Formula  Space group  Case  Functional  Conduction band minimum below the vacuum level [eV]
Pb4S2SeTe  C2/m  (100) surface, 14.1 Å film  PW91  4.09